Crystal  Space group  Case  Theory  Remark  Result
CdMgSi2As4  I-4, no. 82  O_As defect  r2SCAN with HSE06 band edges  -  (+1/0) CTL above the VBM 0.60 eV; (+1/0) CTL below the CBM 1.28 eV; (0/-1) CTL above the VBM 0.94 eV; (0/-1) CTL below the CBM 0.94 eV
WS2  P-6m2, no. 187  W_S defect, 2h site at (1/3, 2/3, 0.08)  DFT-HSE06  further charges may be stable  (+1/0) CTL above the VBM 0.79 eV; (+1/0) CTL below the CBM 0.90 eV
InCdPSe  R3m, no. 160  Dy_Cd defect  r2SCAN+rVV10 with HSE06 band edges  4f levels left out  (+1/0) CTL above the VBM 1.35 eV; (+1/0) CTL below the CBM 0.01 eV
SnIn2O5  Cmcm, no. 63  F_O defect, 8f site, fractional coordinates 0, 0.05, 0.12  r2SCAN with HSE06 band edges  -  (+1/0) CTL above the VBM 2.89 eV; (+1/0) CTL below the CBM 0.03 eV
SrBa3O4  Cmmm, no. 65  La_Ba defect, 4f position, fractional coordinates 0.25, 0.25, 0.5  r2SCAN with HSE06 band edges  further charges may be stable; Its formation energy is below zero at every Fermi level, so either the crystal takes up this defect in bulk, or a competing phase that would limit it isn't listed  (+1/0) CTL above the VBM 3.40 eV; (+1/0) CTL below the CBM 0.00 eV
Ag4SiO4  P42/n, no. 86  O_i defect  DFT-HSE06  -  (+1/0) CTL above the VBM 0.32 eV; (+1/0) CTL below the CBM 1.53 eV; (0/-1) CTL above the VBM 1.29 eV; (0/-1) CTL below the CBM 0.56 eV
HfSiO4  I41/amd, no. 141  V_Hf-P_Si  DFT-HSE06  P_Si–v_Hf(-5) may not be converged; P_Si–v_Hf can rearrange into a lower defect  (-3/-5) CTL above the VBM 6.55 eV; (-3/-5) CTL below the CBM 0.69 eV
bixbyite In2O3  Ia-3, no. 206  V_In-Zn_In  PBE0  the host may rearrange around Zn_In–v_In(0)  (0/-1) CTL above the VBM 2.05 eV
HfAgCsTe3  P21/m, no. 11  Al_Hf defect  DFT-HSE06  -  (0/-1) CTL above the VBM 0.03 eV; (0/-1) CTL below the CBM 0.74 eV
MgBaO2  Cmcm, no. 63  V_Ba defect  DFT-HSE06  further charges may be stable  (0/-2) CTL above the VBM 0.72 eV; (0/-2) CTL below the CBM 3.97 eV
orthorhombic ZnSiN2  Pna21, no. 33  N_i defect  r2SCAN with HSE06 band edges  -  (+2/+1) CTL above the VBM 0.92 eV; (+2/+1) CTL below the CBM 3.94 eV; (+1/0) CTL above the VBM 2.17 eV; (+1/0) CTL below the CBM 2.68 eV; (0/-1) CTL above the VBM 2.92 eV; (0/-1) CTL below the CBM 1.93 eV
BiSe2  C2/m  F on Se's site, site 4i at 0.31 0 0.38  DD-RSH-CAM  -  (+1/0) CTL above the VBM 0.68 eV; (+1/0) CTL below the CBM 0.00 eV